Calculated properties

Ta(NH)I3* → TaI3* + NH* on TaN(10-11) (ε phase, N-term.) by harmonic transition-state theory on optB88-vdW//rev-vdW-DF2 (remark: the same calculation in rev-vdW-DF2 missed its lab check on barriers; only an estimate, as no saddle converged; a reactant or product has no intact minimum) => 300 °C reverse rate constant per site at unit coverages, log10(k/s⁻¹) 4.5
reaction of adsorbed SiH4 with adsorbed F to form adsorbed SiH3 and adsorbed HF on the Si-terminated (111) surface of TiSi2 in the C54 structure by harmonic transition-state theory on RPBE//rev-vdW-DF2 (remark: the barrier may be far too high, as the path may not begin at the reactant's lowest pose) => 300 °C reverse rate constant per site at unit coverages, log10(k/s⁻¹) 3.6
surface reaction Al(CH3)2* + TaI5* ⟶ Al(CH3)2I* + TaI4* on the Al-terminated Al3Ta(110) slab by harmonic transition-state theory on r²SCAN+rVV10//rev-vdW-DF2 (remark: the same calculation in rev-vdW-DF2 missed its lab check on barriers; further bonds break past the saddle) => 300 °C reverse rate constant per site at unit coverages, log10(k/s⁻¹) -0.4
reaction CoCp2* + H* → Co(Cp)* + CpH* on Al/Co-terminated CoAl(110) by harmonic transition-state theory on RPBE//rev-vdW-DF2 (remark: may include the slab's own magnetism; the path may rise further; a lower path, on which other bonds change too, may exist; only an estimate, as no saddle converged) => 300 °C reverse rate constant per site at unit coverages, log10(k/s⁻¹) -8.2
Si3H8* → SiH3SiHSiH3* + H* on Si-terminated CoSi2(111) with 16.1 Si/nm² preadsorbed, cell cross-section 1.12 nm^2 by harmonic transition-state theory on RPBE//rev-vdW-DF2 => 300 °C reverse rate constant per site at unit coverages, log10(k/s⁻¹) 0.3, log10 of the reaction probability per gas-surface collision at 300 °C -12.0
reaction H2* + I* → HI* + H* on Si-terminated hexagonal MoSi2(10-11) by harmonic transition-state theory on r²SCAN+rVV10//rev-vdW-DF2 (remark: the same calculation in rev-vdW-DF2 missed its lab check on barriers; DFT didn't follow the whole path) => 300 °C reverse rate constant per site at unit coverages, log10(k/s⁻¹) 9.6
the reaction AlHI* → AlI* + H* on Al/Ir-terminated IrAl(110) by harmonic transition-state theory on RPBE//rev-vdW-DF2 => 300 °C reverse rate constant per site at unit coverages, log10(k/s⁻¹) 10.9
Mo(PF2)2(PF3)3* fragmentation step giving Mo(PF2)2(PF3)2* + PF3* on an Mo(110) slab by harmonic transition-state theory on RPBE//rev-vdW-DF2 (remark: the barrier may be too low, as DFT didn't follow the whole path) => 300 °C reverse rate constant per site at unit coverages, log10(k/s⁻¹) 1.1
the reaction SiH2CH3* → CH3* + SiH2* on Ru(0001) by harmonic transition-state theory on r²SCAN+rVV10//rev-vdW-DF2 (remark: the same calculation in rev-vdW-DF2 missed its lab check on barriers; the barrier may be far too high, as the path may not begin at the reactant's lowest pose) => 300 °C reverse rate constant per site at unit coverages, log10(k/s⁻¹) 6.1
reaction CH3CH2OH* + Cl* → CH3CH2O* + HCl* on the Cu(111) surface by harmonic transition-state theory on RPBE//rev-vdW-DF2 => 300 °C reverse rate constant per site at unit coverages, log10(k/s⁻¹) 10.0
reaction Al(C2H5)2(Cp)* → Al(C2H5)(Cp)* + C2H5* on Al-terminated θ-CuAl2(001) by harmonic transition-state theory on rev-vdW-DF2 (remark: this method missed its lab check on barriers; a bond is so stretched that an adsorbate may be little more than its pieces) => 300 °C reverse rate constant per site at unit coverages, log10(k/s⁻¹) 6.8
reaction ring-C6* → chain-C6* on Ru/Si-terminated CsCl-type RuSi(110), chain-C6: a chain of bare carbon atoms, ring-C6: a ring of bare carbon atoms by harmonic transition-state theory on rev-vdW-DF2 (remark: this method missed its lab check on barriers) => base-10 logarithm of the reverse reaction rate constant in s⁻¹ at 300 °C -1.1
surface reaction Mo(NH2)Cl(ads) → Mo(HCl)(NH)(ads) on Mo/N-terminated β-Mo2N(001) by harmonic transition-state theory on rev-vdW-DF2 (remark: this method missed its lab check on barriers) => base-10 logarithm of the reverse reaction rate constant in s⁻¹ at 300 °C 12.0
reaction cyclo[CH(SiI2)CHCHCHCH]* → cyclo[CH(SiI)CHCHCHCH]* + I* on Si-terminated NbSi2(10-12) by harmonic transition-state theory on RPBE//rev-vdW-DF2 => 300 °C reverse rate constant per site at unit coverages, log10(k/s⁻¹) 7.1
cyclopentadienyl formation via cyclo[CH(SiH3)CHCHCHCH]* → C5H5* + SiH3* on MnP-type RhSi(011) with Si termination (lattice constants b < a < c) by harmonic transition-state theory on optB88-vdW//rev-vdW-DF2 (remark: the same calculation in rev-vdW-DF2 missed its lab check on barriers; it probably has a faster way to split; only an estimate, as no saddle converged) => 300 °C reverse rate constant per site at unit coverages, log10(k/s⁻¹) 4.9, log10 of the reaction probability per gas-surface collision at 300 °C 0.0
the reaction Ti(N(CH3)2)2(Cp)* → Ti(N(CH3)2)2* + (Cp)* on Al-terminated γ-TiAl(110) by harmonic transition-state theory on r²SCAN+rVV10//rev-vdW-DF2 (remark: the same calculation in rev-vdW-DF2 missed its lab check on barriers; the energy of spin polarization is rev-vdW-DF2's; the saddle has no imaginary mode on a rigid slab; DFT didn't follow the whole path; the slab's lower magnetic state isn't used) => 300 °C reverse rate constant per site at unit coverages, log10(k/s⁻¹) 4.9
dissociation step *Al(CH3)3I → *Al(CH3)2I + *CH3 on the (111) facet of Al3Sc terminated by both Al and Sc by harmonic transition-state theory on optB88-vdW//rev-vdW-DF2 (remark: the same calculation in rev-vdW-DF2 missed its lab check on barriers; no saddle, as the path falls straight to the products) => 300 °C reverse rate constant per site at unit coverages, log10(k/s⁻¹) 6.0
dissociation step *Co(PF3)3 → *Co(PF3)2 + *PF3 on the (100) facet of CoSi terminated by both Co and Si by harmonic transition-state theory on optB88-vdW//rev-vdW-DF2 (remark: the same calculation in rev-vdW-DF2 missed its lab check on barriers; a bond is so stretched that an adsorbate may be little more than its pieces; no saddle, as the path falls straight to the products) => 300 °C reverse rate constant per site at unit coverages, log10(k/s⁻¹) 1.1
bond-breaking step that turns adsorbed Ti(NH3)Cl4 into adsorbed Ti(NH3)Cl3 plus chlorine adatom on N/Ti-terminated TiN(100) by harmonic transition-state theory on r²SCAN+rVV10//rev-vdW-DF2 (remark: the same calculation in rev-vdW-DF2 missed its lab check on barriers; a lower minimum than the products' lies just after the saddle) => 300 °C reverse rate constant per site at unit coverages, log10(k/s⁻¹) 10.6
the reaction CoH(PF3)* → CoH* + PF3* on Co(0001) by harmonic transition-state theory on rev-vdW-DF2 (remark: this method missed its lab check on barriers) => 300 °C reverse rate constant per site at unit coverages, log10(k/s⁻¹) 8.9
Si3H8* dissociation to SiH3SiH2* + SiH3* on Mo5Si3(110)-Si by harmonic transition-state theory on rev-vdW-DF2 (remark: this method missed its lab check on barriers; it probably has a faster way to split; only an estimate, as no saddle converged; a reactant or product has no intact minimum) => 300 °C reverse rate constant per site at unit coverages, log10(k/s⁻¹) -4.0
ring-opening step cyclo[BBB]* → BBB* on the Ir(111) surface by harmonic transition-state theory on optB88-vdW//rev-vdW-DF2 (remark: the same calculation in rev-vdW-DF2 missed its lab check on barriers; no saddle, as the path falls straight to the products; a reactant or product has no intact minimum) => base-10 logarithm of the reverse reaction rate constant in s⁻¹ at 300 °C 3.2
surface reaction Ni(acac)2(ads) → Ni(CH3C(O)CHC(CH2)O)(acac)(ads) + H(ads) on Ni(111), acac: acetylacetonate by harmonic transition-state theory on RPBE//rev-vdW-DF2 => 300 °C reverse rate constant per site at unit coverages, log10(k/s⁻¹) 7.3, log10 of the reaction probability per gas-surface collision at 300 °C -23.0
the reaction Al(CH3)3Cl* + Rh(PF3)2* → Rh(CH3)(PF3)2* + Al(CH3)2Cl* on Al/Rh-terminated RhAl(110) by harmonic transition-state theory on rev-vdW-DF2 (remark: this method missed its lab check on barriers; only an estimate, as no saddle converged; further bonds break past the saddle) => 300 °C reverse rate constant per site at unit coverages, log10(k/s⁻¹) 0.9
the reaction SiCl2I2* → SiCl2I* + I* on Si-terminated TiSi(210) (axes b < c < a) by harmonic transition-state theory on r²SCAN+rVV10//rev-vdW-DF2 (remark: the same calculation in rev-vdW-DF2 missed its lab check on barriers; the barrier may be too low, as DFT didn't follow the whole path; it probably has a faster way to split) => 300 °C reverse rate constant per site at unit coverages, log10(k/s⁻¹) 4.6, log10 of the reaction probability per gas-surface collision at 300 °C 0.0
reaction of adsorbed Ru(CH3CH(CH2)CH3)Cl3 with adsorbed H to give adsorbed RuCl3 and CH3CH(CH3)CH3 on Al-terminated RuAl(100) by harmonic transition-state theory on RPBE//rev-vdW-DF2 (remark: a bond is so stretched that an adsorbate may be little more than its pieces) => 300 °C reverse rate constant per site at unit coverages, log10(k/s⁻¹) 6.7
*SiI2 → *SiI + *I on TaSi2(10-12) (Si-terminated) by harmonic transition-state theory on r²SCAN+rVV10//rev-vdW-DF2 (remark: the same calculation in rev-vdW-DF2 missed its lab check on barriers; the surface itself rearranges) => 300 °C reverse rate constant per site at unit coverages, log10(k/s⁻¹) 3.8
*CH2C → *CHC + *H on t-WSi2(112) (tetragonal phase, Si-terminated) by harmonic transition-state theory on RPBE//rev-vdW-DF2 => 300 °C reverse rate constant per site at unit coverages, log10(k/s⁻¹) 1.5
reaction Al(CH3CH(CH3)O)(C2H5)2* → Al(CH3CH(CH3)O)(C2H5)* + C2H5* on Al-terminated Al3Ti(110) by harmonic transition-state theory on rev-vdW-DF2 (remark: this method missed its lab check on barriers; no saddle, as the path falls straight to the products; a reactant or product has no intact minimum) => 300 °C reverse rate constant per site at unit coverages, log10(k/s⁻¹) 10.3
HCl* dissociation to Cl* and H* on the Rh(211) surface by harmonic transition-state theory on rev-vdW-DF2 (remark: this method missed its lab check on barriers; no saddle, as the path falls straight to the products; a reactant or product has no intact minimum) => 300 °C reverse rate constant per site at unit coverages, log10(k/s⁻¹) -1.5
reaction Al(CH3)* → Al* + CH3* on Al/Ni-terminated NiAl(110) precovered with 12.8 Al per nm², cell cross-section 0.94 nm^2 by harmonic transition-state theory on r²SCAN+rVV10//rev-vdW-DF2 (remark: the same calculation in rev-vdW-DF2 missed its lab check on clean surfaces' barriers; the surface itself rearranges) => 300 °C reverse rate constant per site at unit coverages, log10(k/s⁻¹) 9.9
surface reaction CHCHCHCHC(a) → CHCHCH(a) + CHC(a) over Si-terminated PtSi(011) (axes b < a < c) by harmonic transition-state theory on RPBE//rev-vdW-DF2 => 300 °C reverse rate constant per site at unit coverages, log10(k/s⁻¹) 1.4